Simulation summary

bare Cu(111), reaction Hf(NMe2)4 → Hf(NMe2)3* + NMe2* (Hf(NMe2)4 = tetrakis(dimethylamido)hafnium) at a full inhibitor layer of acetic acid (bound by AcOH → C2H3O2* + ½ H2; 6.7 per nm²), less one molecule per cell,, 1.48 nm² cell by r2SCAN+rVV10 (remark: the inhibitors move aside, over an unknown barrier) → reacting Hf-N distance at the transition state 2.94 Å, reacting Hf-Cu distance at the transition state 3.02 Å, reacting N-Cu distance at the transition state 2.28 Å